First-principles data

PBEsol at r2SCAN's lattice gives a Mg–Si defect pair (Mg_Ga–Si_Ga) in cubic GaAs (charge state 0, Cs symmetry) a mean bond length d_Si–As from the defect Si to its 4 nearest As atoms (64-atom host supercell, 1×1×1 k-mesh) of 2.394 angstrom and a mean bond length d_Mg–As from the defect Mg to its 4 nearest As atoms (64-atom host supercell, 1×1×1 k-mesh) of 2.538 angstrom.